Crystal & Space group & System & Theory & Work function [eV] \\
\hline
Ge$_3$RhSm & I4mm, tetragonal & (100) surface plane & DFT-r2SCAN & 4.17 \\